DFT results

formula	space group	theory	result
CsTa5W2Si14N28	Pm	r²SCAN	average volume per atom 14 A^3/atom
LiBaAl₃N₄	I4₁/a	r²SCAN	theoretical band gap 3.0 eV